[RPBE] Mn solute occupying a host-atom site in the Σ5 (210)/[001] symmetric tilt GB of fcc Cu, Mn at one atom per 0.14 nm² of GB, loading along the GB normal at 0 K, no Poisson relaxation, 30-site bicrystal cell, narrowest dimension 3.6 Å, GB separation 12 Å, strain from clean bicrystal length L0, σ > 0 in tension: stress along the loading direction at 0% strain = -2.6 GPa, stress along the loading direction at 3% strain = 1.8 GPa, stress along the loading direction at 6% strain = 5.5 GPa, stress along the loading direction at 9% strain = 8.6 GPa, stress along the loading direction at 12% strain = 11.1 GPa, stress along the loading direction at 15% strain = 13.0 GPa
[r2SCAN+rVV10] dimerized Si(100)-(2×1) with one terminal Si-H bond per dimer atom, etch step (*Si)2(*SiH)SnH + HCl(g) → (*Si)(*SiH)SnHCl + *SiH (HCl breaking the Sn-Si back bond; Sn in place of the reacting Si atom), periodic slab with a lateral area of 1.18 nm² (remark: not checked against measurements): reactant adsorption energy (negative if bound) = -0.18 eV, reaction energy from separated reactants to product = -0.12 eV
[harmonic transition-state theory on optB88-vdW//rev-vdW-DF2] elementary step *Ni(CH2CHCH2) → *Ni(CH2CHCH) + *H on the Ni/Si-terminated (010) facet of NiSi in the cell setting with b < a < c (remark: the same calculation in rev-vdW-DF2 missed its lab check on barriers): log10 of the forward rate coefficient in s⁻¹ at 200 °C = 4.9, log10 of the forward rate coefficient in s⁻¹ at 300 °C = 6.2, log10 of the forward rate coefficient in s⁻¹ at 400 °C = 7.2, log10 of the reverse reaction rate per site in s⁻¹ at unit coverages and 300 °C = 7.4
[r2SCAN+rVV10//rev-vdW-DF2] SiH2Cl2* scission to SiHCl2* + H* on Si-terminated RhSi (011) (MnP structure type, axis convention b < a < c) precovered by 8.8 Cl nm⁻², simulation cell of 1.58 nm² in the surface plane (remark: not checked against measurements; the layer rearranges into a higher form than its reference, and a lower one may exist; an adsorbed state may be short-lived): reaction energy for separately adsorbed reactants and products = -0.50 eV